Crystal; Symmetry; System; Method; Remark; Result
Co4V27Ti; No. 139; -; PBEsol; -; density of electronic states g(E) within roughly 0.4 eV on either side of the Fermi level 1.329 states/eV per atom
rock-salt indium arsenide; -; Bi(As) center, 1 out of 16; HSE03; doubtful; density of electronic states g(E) within roughly 0.4 eV on either side of the Fermi level 0.502 states/eV per atom
Al2CaSi2; No. 194; As(Si) center, 1 out of 12; r²SCAN+SOC; -; density of electronic states g(E) within roughly 0.4 eV on either side of the Fermi level 0.143 states/eV per atom
Ti5Hf2N7; No. 166; P(N) center (site 4 of 4), with 4.76% phosphorus; HSE06; -; density of electronic states g(E) within roughly 0.4 eV on either side of the Fermi level 0.297 states/eV per atom
VHfO4; No. 14; -; PBEsol; -; "density of electronic states g(E) within roughly 0.4 eV on either side of the Fermi level 0.359 states/eV per atom; spin polarization near EF 99.43 %; largest on-site spin moment 0.857 μ_B"
Pd6Pt2V; No. 69; Vac(Pt) (q = 0) center, 27-atom supercell; r²SCAN+SOC; -; density of electronic states g(E) within roughly 0.4 eV on either side of the Fermi level 0.935 states/eV per atom
TiFe7; Im-3m; neutral Fe vacancy (next to 6 Fe and 2 Ti), 32-atom cell; mBEEF; doubtful; "density of electronic states g(E) within roughly 0.4 eV on either side of the Fermi level 0.761 states/eV per atom; spin polarization near EF -48.45 %; M_tot per cell 60.69 μ_B; largest on-site spin moment 2.744 μ_B"
A15 PdV3; -; Fe(Pd) center, with 12.5% iron; r²SCAN+rVV10+SOC; -; density of electronic states g(E) within roughly 0.4 eV on either side of the Fermi level 1.176 states/eV per atom
B2 RuTi; -; Cd(Ti) center, 1 out of 16; MS-PBEl; -; density of electronic states g(E) within roughly 0.4 eV on either side of the Fermi level 0.263 states/eV per atom
Al4PtCu7Ru2; No. 38; -; PBEsol; -; "density of electronic states g(E) within roughly 0.4 eV on either side of the Fermi level 0.648 states/eV per atom; highest Γ-point phonon frequency of the simulation cell 369.4 1/cm; enthalpy of mixing ΔH_mix from the I4mm end members RuCu4Al2 and RuPt4Al2 -49.54 meV/atom"
AlCuPtY3Mg3; No. 143; V(Y) (q = 0) center, 27-atom supercell; HSEsol; -; density of electronic states g(E) within roughly 0.4 eV on either side of the Fermi level 0.597 states/eV per atom
Cu3Ni4Co; No. 10; -; HSE06; -; "density of electronic states g(E) within roughly 0.4 eV on either side of the Fermi level 0.261 states/eV per atom; spin polarization near EF -21.82 %; largest on-site spin moment 2.116 μ_B"
In4Sc4Y5; No. 2; -; r²SCAN+SOC; -; density of electronic states g(E) within roughly 0.4 eV on either side of the Fermi level 0.983 states/eV per atom
Pt4S2Se5Te; P3m1; -; rVV10; -; density of electronic states g(E) within roughly 0.4 eV on either side of the Fermi level 0.311 states/eV per atom
Ni2La2SbP; No. 187; Cu(Ni) center (next to 3 Sb), 1 out of 8; PBEsol; -; density of electronic states g(E) within roughly 0.4 eV on either side of the Fermi level 0.626 states/eV per atom
InZnCoZr; No. 216; In(Zn) (q = 0) center, 32-atom supercell; r2SCAN; -; density of electronic states g(E) within roughly 0.4 eV on either side of the Fermi level 0.330 states/eV per atom
Sn5Cu6Au; No. 187; -; optB88-vdW; -; density of electronic states g(E) within roughly 0.4 eV on either side of the Fermi level 0.364 states/eV per atom
Y8SiTe3Se3; No. 166; -; r²SCAN+SOC; -; density of electronic states g(E) within roughly 0.4 eV on either side of the Fermi level 0.430 states/eV per atom
LaIr2Al3; Cmcm; neutral Ir-on-Al antisite (5-fold site), 24-atom cell; r2SCAN; -; density of electronic states g(E) within roughly 0.4 eV on either side of the Fermi level 0.476 states/eV per atom
CdPdY; No. 189; -; optPBE-vdW; -; density of electronic states g(E) within roughly 0.4 eV on either side of the Fermi level 0.700 states/eV per atom
ScZrTe; P4/nmm; Hf substituting for Sc, 1 in 8; r2SCAN; -; density of electronic states g(E) within roughly 0.4 eV on either side of the Fermi level 0.643 states/eV per atom
TiNb2Hf2C5; No. 160; V(Hf) (q = 0) center (site 1 of 2), 40-atom supercell; rev-vdW-DF2; -; density of electronic states g(E) within roughly 0.4 eV on either side of the Fermi level 0.255 states/eV per atom
SnGe3; No. 12; -; PBEsol; doubtful: it relaxed to a cell whose proportions differ from the given one's by over 8%; density of electronic states g(E) within roughly 0.4 eV on either side of the Fermi level 0.091 states/eV per atom
ZrHf3Sb2As2; No. 156; Hf(Zr) (q = 0) center, 32-atom supercell; HISS; -; density of electronic states g(E) within roughly 0.4 eV on either side of the Fermi level 0.219 states/eV per atom